Computed values

Compound & Symmetry & Case & Theory & Remark & Result \\
\hline
rutile GeO2 & - & V_Ge, charge -2, spin 1, about Ci symmetry, nucleus: Ge with 6 O at 1.85 to 1.90 Å, 1.9 Å from the atom with the most spin, mean of 2 alike & r2SCAN on HSE06 geometries & - & ⁷³Ge quadrupolar coupling constant 12.1 MHz; site spin magnetisation (Voronoi-cell integration) -0.009 electrons \\
F⁻ + InHF dissociation channel of isolated InHF2⁻ & - & - & ωB97M-V//ωB97X-D3(BJ) & not checked against measurements & reaction energy for dissociation at 0 K 2.94 eV \\
Mo5Ge3C & P6_3/mcm, No. 193 & r²SCAN geometry & PBEsol + Boltzmann transport with a constant mean free path & the same calculation in r2SCAN missed its lab check; so anisotropic that a polycrystal's value can lie far from the mean & ordinary RH at 295 K (H ∥ a, low-field limit, negative if electron-like) 1.48 ×10⁻¹⁰ m³/C; ordinary Hall coefficient R0 in the low-field limit (T = 295 K, H ∥ c, negative for electrons) -7.23 ×10⁻¹⁰ m³/C; direction-averaged ordinary low-field Hall coefficient RH at 295 K (negative for electrons) -1.42 ×10⁻¹⁰ m³/C \\
solid C6H16Cl2GeN2 (SMILES CN(C)CC[N+](C)(C)[Ge-]([Cl])[Cl]) & - & molecular crystal, space group P21/c, 4 formula units per primitive cell & rev-vdW-DF2 & this method missed its lab check on differences between like compounds; this functional's sublimation energies depend on the pseudopotentials & static sublimation energy without vibrational contributions 122.0 kJ/mol; molar enthalpy of sublimation at T = 298 K, taken as the electronic sublimation energy minus 2RT 117.0 kJ/mol; negative of the intermolecular lattice energy 146.7 kJ/mol; monomer relaxation energy E(optimized) − E(crystal geometry) -24.8 kJ/mol \\
AlN (wurtzite), Sr content 4.17% and Sn content 4.17% of cation sites & - & zero external stress, random alloy modelled by one Al44Sr2Sn2N48 SQS, no domain walls & r2SCAN+rVV10 & - & clamped-ion term e33^(0) -0.44 C/m²; internal-strain part of the piezoelectric stress constant e33 1.99 C/m²; clamped-ion elastic modulus C33 443 GPa \\
Ru & P6_3/mmc, No. 194 & glide on (10-10) with slip vector 1/3[-12-10], ε⊥ = +3% (tension positive), energies as enthalpies at the resulting constant normal stress & PBEsol on r2SCAN geometries & not checked against measurements & γus (normal relaxation only) 934 mJ/m² \\
low-density amorphous structure of InGaZnO4 at 5.24 grams per cubic centimetre & - & O atom (bonded to 2 In and 1 Zn; 2.28 Å from the defect) at interstitial H (charge +1; as a hydroxyl; nearest metals In at 2.6 Å, In at 2.7 Å, In at 2.7 Å, Zn at 2.7 Å and Zn at 3.6 Å) & r2SCAN meta-GGA & not checked against measurements; a learned potential made the glass; without the cell's charged background, about 0.2 eV higher per unit of positive charge; with the core hole its sign may differ & initial-state O 1s core-level binding energy shift relative to the O average in the defect-free film -0.20 eV; initial-state O 1s core-level shift (CLS) from the same atom's binding energy in the pristine structure 0.35 eV \\
(Ca, Hf) co-doped layered hexagonal AlN with 8.33% Ca and 8.33% Hf on the cation sites, layers held flat & - & zero stress, one Al40Ca4Hf4N48 special quasirandom structure (SQS) & r2SCAN+rVV10 & - & effective coordination of Al atoms 4.4; mean bond distance of Al to its bonded neighbours 1.960 Å; effective coordination of Ca atoms 4.9; mean bond distance of Ca to its bonded neighbours 2.221 Å; effective coordination of Hf atoms 4.8; mean bond distance of Hf to its bonded neighbours 2.085 Å \\
dissociation of adsorbed W(CH3) into W* and CH3* on W(110) & - & - & harmonic transition-state theory on optB88-vdW//rev-vdW-DF2 & the same calculation in rev-vdW-DF2 missed its lab check on barriers & log10(k1/s⁻¹), forward step, T = 200 °C 7.6; log10(k1/s⁻¹), forward step, T = 300 °C 8.2; log10(k1/s⁻¹), forward step, T = 400 °C 8.6; log₁₀(k_−1/s⁻¹), reverse step, per site with θ = 1 for each reacting adsorbate, T = 300 °C 7.6 \\
ligand-exchange reaction [Cu(C3H4N2)(H2O)2]⁺ + C3H4N2 → [Cu(C3H4N2)2]⁺ + 2 H2O in aqueous solution & - & ligand, in any protonation state: imidazole & ωB97M-V/C-PCM//B3LYP-D4 with no outer waters & the same calculation in ωB97M-V/SMD missed its lab check & log stability constant (log₁₀ K) at 25 °C 8.3 \\
short-circuited TiN(111)/Pca2_1-Hf0.5Zr0.5O2(001)/TiN(111) heterostructure with each electrode terminated by its Ti plane & - & 8 cation planes thick, ordered alloy, rock-salt TiN strained to fit the film, abrupt single-domain model, polarization counted from cubic fluorite, with 1 O removed for each outermost cation at its top interface, polarized away from the top interface & PBEsol with a finer k-mesh on r2SCAN+rVV10 geometries & the same calculation in HSE06 missed its lab check; the film became distorted at an interface & φBn at the interface where P points from the electrode into the film 0.90 eV; n-type Schottky barrier with polarisation pointing towards the interface 0.44 eV; φBp at the interface where P points from the electrode into the film 3.11 eV; p-type Schottky barrier with polarisation pointing towards the interface 3.57 eV \\
amorphous SiO2 with 4.1 OH per nm² & - & reaction O-H* + (O)2AlMe* → (O)3Al* + CH4 (later ligand exchange; following O-H* + AlMe3 → O-AlMe2* + CH4 and then O-H* + O-AlMe2* → (O)2AlMe* + CH4; the grafted Al is bonded to two O and one OH of the surface), 1.45 nm² cell & ωB97M-V//r2SCAN+rVV10 with a CCSD(T) cluster correction & not checked against measurements; one patch of a glass that a learned potential made & ΔE_rxn (separated products) 0.03 eV \\